DFT results

Compound & System & Method & Remark & ¹⁷O quadrupole coupling constant (C_Q) [MHz] & Electric field gradient asymmetry parameter \\
\hline
amorphous InGaZnO$_4$ quenched at 3 K/ps & O atom (bonded to 1 In, 1 Ga and 1 Zn at 1.86 to 2.10 Å), defect-free, melt-quenched sample 5 & r2SCAN & such values missed their lab check; a learned potential made the glass & 2.76 & 0.08 \\